Calculated properties

When an O atom (bonded to 4 In at 2.19 to 2.26 Å; 5.6 Å into the amorphous In2O3 from the interface) in a stack of amorphous HfO2/amorphous In2O3 heterostructure is calculated with HSE06 hybrid DFT (remark: one small model of the interface), the intrinsic-atomic-orbital (IAO) charge of O (ground state) is -0.84 e.
When zinc blende Al0.83Sc0.17N doped with 8.33% Lu on the cation sites (fully relaxed, single Al36Sc8Lu4N48 SQS) is calculated with HSE06 on r2SCAN+rVV10 geometries (remark: not checked against measurements), the energy relative to the wurtzite phase is 95.4 meV per formula unit.
We ran HSE06+rVV10 on r2SCAN+rVV10 geometries on one Ti atom on free-standing monolayer 1H-MoTe2 with one Mo vacancy (remark: the same calculation in r2SCAN+rVV10 missed its lab check) and found that its binding energy (at its deepest site, against the free atom, positive if bound) is 9.32 eV and its energy relative to an adatom on the pristine sheet (at its deepest site) is -7.49 eV.
When an O atom (bonded to 1 In and 2 Ga; 2.63 Å from the defect) at interstitial H (charge -1; as a hydroxyl; nearest metals Ga at 2.4 Å, Ga at 2.5 Å, Ga at 2.9 Å, In at 3.1 Å and Ga at 3.3 Å) in amorphous oxide with a metal composition of In:Ga:Zn = 1:4:1 is calculated with LAK on r2SCAN geometries (remark: such values missed their lab check; a learned potential made the glass; metals trap two of the electrons, and in HSE06 such forms are almost never as stable as charge +1), the quadrupole coupling C_Q of ¹⁷O is 5.04 MHz.
When an O atom (bonded to 2 In and 1 Ga at 1.91 to 2.04 Å) in In-Ga-O in the amorphous phase (In:Ga at. ratio 1:1) (non-defective cell, melt-quench realization 3) is calculated with LAK on r2SCAN geometries (remark: such values missed their lab check; a learned potential made the glass), the quadrupole coupling C_Q of ¹⁷O is 3.58 MHz.
We ran r2SCAN ΔSCF on r2SCAN+rVV10 geometries on a surface N atom (bonded to H and 5 Ti; level with the adsorbate-free surface's top heavy atom) beside reacted HCOOH (split into CHO2 (on Ti) and H (on N)) on pristine TiN(100) (surface coverage 0.86 nm⁻²) (remark: its lab check passed, but had no case like this; other products may be lower) and found that its core-level N 1s binding energy (from the Fermi level, calibrated to one measured line) is 397.70 eV, its core-level N 1s binding-energy shift (relative to the substrate's own line) is 0.49 eV, its initial-state part of the N 1s shift (relative to the substrate's own line) is -0.01 eV and its final-state (screening) part of the N 1s shift (relative to the substrate's own line) is 0.50 eV.
We ran PBE0-D3(BJ) on the gas-phase reaction [Al(iPr)3]2 → 2 Al(iPr)3 and found that its dissociation enthalpy at 298 K is 93.3 kJ/mol and its reaction entropy at 298 K and 1 bar is 273 J/(mol K).
We ran r2SCAN on r2SCAN+rVV10 geometries on a Hf atom (in C6H18HfN3; bonded to 3 N, and to 3 O of the surface) of the adsorbed product of the step Hf(NMe2)4 → Hf(NMe2)3* + NMe2* on bare rutile TiO2(110) (coverage 0.87 per nm²) (remark: the product may have lower forms) and found that its Bader charge of Hf (ground state) is 2.48 e, its Bader charge of Hf (with the core hole, counting its charge) is 2.52 e and its adsorbate's gain of Bader electrons with the core hole (which overstates the charge transfer) is 0.37.
When an oxygen divacancy in O4SiZr [#141] (most stable geometry for each charge state) is calculated with HSE06 hybrid DFT (remark: an unsure charge correction; its two charges lie on unlike sites or axes; not checked against measurements), the pressure coefficient of the transition level's height above the valence band (+4/+1) is -17 meV/GPa and the pressure coefficient of the transition level's depth below the conduction band (+4/+1) is 44 meV/GPa.
We ran r2SCAN on HSE06 geometries on a N-on-O substitution in ordered Hf0.5Zr0.5O2 [#7] (polar orthorhombic phase, Hf and Zr in alternate (001) planes, charge 0, spin 1/2, on the O site with 2 Hf and 1 Zr at a mean 2.11 Å, about C1 symmetry, nucleus: Hf with 6 O at 2.04 to 2.24 Å and 1 N at 2.18 Å, 2.18 Å from the atom with the most spin) (remark: this charge is never the stable one; the isotropic part lacks core polarization) and found that its isotropic ¹⁷⁷Hf hyperfine coupling a is -20.4 MHz and its axial ¹⁷⁷Hf hyperfine coupling b (A∥ = a + 2b) is -0.72 MHz.
We ran r2SCAN meta-GGA on a free-standing (100) slab, 0.44 nm thick, of CoSi [#198] (8 atomic layers, both surfaces Co/Si-terminated and cleaved 0.87 Å above the next Co/Si layer) (remark: the relaxation wasn't fully converged; magnetic here, unlike the bulk, perhaps spuriously; functionals differ widely on its moments) and found that its density of states at the Fermi level is 0.387 states/(eV atom).
We ran PBEsol on r2SCAN geometries on the coherent twin boundary on (111) in Rh [Fm-3m] (under 2% tensile biaxial strain in the plane) (remark: not checked against measurements) and found that its fault energy is 85.3 mJ/m².
When an O atom (bonded to 3 In; 3.05 Å from the defect) at interstitial H (charge +1; as a hydroxyl; nearest metals In at 2.7 Å, In at 2.8 Å, In at 3.1 Å, In at 3.2 Å and In at 3.2 Å) in am-In2O3 is calculated with r2SCAN meta-GGA (remark: not checked against measurements; a learned potential made the glass; includes a lasting rearrangement of the glass; without the cell's charged background, about 0.2 eV higher per unit of positive charge; with the core hole its sign may differ), the initial-state O 1s binding-energy shift (relative to its element's mean in the defect-free film) is -0.06 eV and the initial-state O 1s binding-energy shift (relative to the same atom without the defect) is 0.23 eV.
When an In atom (bonded to 5 O; 3.36 Å from the defect) at an O vacancy holding one H (charge -1; as H on metal; the missing O was bonded to 1 In and 3 Zn; nearest metals Ga at 1.5 Å, In at 1.8 Å, Zn at 2.5 Å, Zn at 2.6 Å and Zn at 3.3 Å) in amorphous oxide with a metal composition of In:Ga:Zn = 1:1:4 is calculated with HSE06 on r2SCAN geometries (remark: such values missed their lab check, which had only other elements; a learned potential made the glass; metals trap two of the electrons, and in HSE06 such forms are almost never as stable as charge +1), the quadrupole coupling C_Q of ¹¹⁵In is -170 MHz.
We ran r2SCAN + Boltzmann transport with a constant mean free path on Al4Ca [I4/mmm] (r2SCAN structure) (remark: this method missed its lab check; the mean Hall coefficient's sign depends on the scattering that is assumed; the bands' parts of the mean Hall coefficient nearly cancel, so unequal scattering could change even its sign; so anisotropic that a polycrystal's value can lie far from the mean) and found that its ordinary weak-field Hall coefficient at 295 K (negative if electron-like) (field along a) is -3.74 ×10⁻¹⁰ m³/C, its ordinary weak-field Hall coefficient at 295 K (negative if electron-like) (field along c) is -1.27 ×10⁻¹⁰ m³/C and its ordinary weak-field Hall coefficient at 295 K (negative if electron-like) (averaged over directions) is -2.92 ×10⁻¹⁰ m³/C.
When the reaction SiH4(g) → SiH3* + H* (dissociative adsorption) at the two atoms of one dimer (bare Ge and bare Ge) on clean Ge(001)-2×1 (2.56 nm² cell) is calculated with transition-state theory on RPBE//r2SCAN+rVV10 (remark: r2SCAN+rVV10 missed its lab check on barriers), the log10 of the rate of crossing the barrier in s⁻¹ (from the gas at 1 Torr, per free site, 300 °C) is -3.7, the log10 of the rate of crossing the barrier in s⁻¹ (from the gas at 1 Torr, per free site, 400 °C) is -2.7 and the log10 of the rate of crossing the barrier in s⁻¹ (from the gas at 1 Torr, per free site, 500 °C) is -1.9.
When the reaction SnCl4 → SnCl3* + Cl* on a-Al2O3 with an OH site density of 7.2 sites/nm² (lateral cell area: 1.11 nm²) is calculated with optB88-vdW//r2SCAN+rVV10 (remark: not checked against measurements; one patch of a glass that a learned potential made; other bonds change too; the slab has a lower form), the reaction energy (from the separated reactants to the adsorbed products) is -1.10 eV.
When the etch step F2(g) → F (near the surface, with no covalent bond to it) + F (on its neighbour Si), with the surface's C-Si parted (the first reaction of F2 near the C-Si back bond of (*Si)3CF) on 4H-SiC(000-1), with one F on each top C atom (lateral cell area of 0.98 nm²) is calculated with r2SCAN+rVV10 (remark: not checked against measurements; on the hexagonally stacked one of this polytype's two terraces), the adsorption energy before reaction (negative if bound) is -0.11 eV and the reaction energy (from the separated reactants to the product) is -0.68 eV.
We ran TASK on vacant O site near the boundary between non-crystalline SiO2 and non-crystalline InGaZnO4 (model 2) (at a depth of 3.2 Å in amorphous InGaZnO4 from interface 1, with 2 Ga and 1 Zn nearest neighbors) (remark: one site in one model; a nearby site is lower; a lower state of another sort isn't counted; not converged with the cell's size; a lower structure may be missing; the same calculation in HSE06 missed its lab check) and found that its effective correlation energy U (charge +1) is -0.60 eV.
We ran r2SCAN meta-GGA on a Ga atom (bonded to 4 O; 2.50 Å from the defect) at interstitial H (charge +1; as a hydroxyl; nearest metals Ga at 2.4 Å, Ga at 2.5 Å, Ga at 2.5 Å, Zn at 2.6 Å and Zn at 2.7 Å) in Ga-Zn-O in the amorphous phase (Ga:Zn at. ratio 1:1) (remark: not checked against measurements; a learned potential made the glass; without the cell's charged background, about 0.2 eV higher per unit of positive charge; with the core hole its sign may differ) and found that its initial-state Ga 1s binding-energy shift (relative to its element's mean in the defect-free film) is 0.40 eV and its initial-state Ga 1s binding-energy shift (relative to the same atom without the defect) is 0.61 eV.
We ran a collision-limit estimate on CCSD(T)//PBE0-D3(BJ) on the gas-phase reaction LaCp2(NCO) → LaCp2 + NCO (remark: not checked against measurements; a large T1 diagnostic) and found that its log10 of an upper bound on the high-pressure rate constant in s⁻¹ (200 °C) is -40.1, its log10 of an upper bound on the high-pressure rate constant in s⁻¹ (300 °C) is -30.0 and its log10 of an upper bound on the high-pressure rate constant in s⁻¹ (400 °C) is -23.0.
We ran r2SCAN + T-matrix and Boltzmann transport on Li on In's site in zinc-blende InP [F-43m] (charge -2, no free-carrier scattering, 1e20 defects/cm³) (remark: this method missed its lab check on dopants that give free carriers; the defect's scattering is probably a little low; the change in the bonds probably reaches beyond the atoms calculated) and found that its lattice thermal conductivity at 300 K (free paths limited by boundaries to 20 nm) is 3.47 W/(m K), its lattice thermal conductivity at 300 K (free paths limited by boundaries to 100 nm) is 7.06 W/(m K) and its lattice thermal conductivity at 300 K (free paths limited by boundaries to 1000 nm) is 13.5 W/(m K).
When an O interstitial in SiTi [#62] (P_O2 = 1 bar, solid solution only, compounds not considered) is calculated with r2SCAN meta-GGA (remark: not checked against measurements; beyond the dilute limit, so only a formal value), the log10 of the solubility in O atoms per host atom (100 °C) is 12.6, the log10 of the solubility in O atoms per host atom (400 °C) is 4.9 and the log10 of the solubility in O atoms per host atom (800 °C) is 1.4.
We ran LAK + Landauer transport on Ti at the Σ19 symmetric tilt GB with boundary plane (116) and tilt axis [1-10] in bcc Mo (substituted for Mo, areal solute concentration 3.27 atoms/nm²) (remark: the same calculation in r2SCAN missed its lab check on pure metals' clean boundaries; may not be converged) and found that its specific resistance added to the clean boundary's is -0.13 fΩ m², its specific resistance is 0.767 fΩ m², its mean electron reflection probability is 47.8 % and its Landauer conductance per area is 0.6234 ×10¹⁵ S/m².